Simulation summary

the reaction MoO(CH3)Cl2* → MoOCl2* + CH3* on Mo(110)
functional: rev-vdW-DF2
remark: the barrier may be far too high, as the path may not begin at the reactant's lowest pose; further bonds break past the saddle
Mo-C distance in the transition state (breaking bond): 2.44 Å
magnitude of the transition state's imaginary frequency (rigid slab): 12 cm-1
net Bader charge on the adsorbate in the transition state: -1.96 e
zero-point correction to the forward barrier: -0.03 eV